DFT results

Task: estimate the r2SCAN+rVV10 result for C14H13N3O8 (P-1).
Answer: mean electron effective mass 5.80 m_e

Q: What does r2SCAN+rVV10 give for C12H20Cl2PdS2 (P-1)?
A: The mean electron effective mass is 2.80 m_e.

Task: estimate the DFT (r2SCAN) result for Na5SrTaP4 (Cc).
Answer: mean electron effective mass 0.87 m_e

Task: estimate the DFT (r2SCAN) result for AgSb5O13 (Cmcm).
Answer: mean electron effective mass 0.30 m_e

Task: estimate the r2SCAN+rVV10 result for C11H11NO3S (P-1).
Answer: mean electron effective mass 8.10 m_e

Task: estimate the r2SCAN+U result for Li3CoMnO6 (C2).
Answer: mean electron effective mass 4.60 m_e

Task: estimate the r2SCAN+U result for SrCaMnWO6 (F-43m).
Answer: mean electron effective mass 2.20 m_e

Q: What does r2SCAN+rVV10 give for InHCl4 (C2/c)?
A: The mean electron effective mass is 0.84 m_e.